At the HSE06+D3(BJ) level, a neutral sulfur-site vacancy (site 1 of 7) in triclinic ZrSn3S7Se in P1 (24-atom cell) shows a calculated gap between filled and empty levels of 0.000 eV. At the DFT (r2SCAN) level, the (100) surface of Pb4CdS3Se2 in I4mm (6.3 Å film) shows a calculated band gap of 0.0 eV.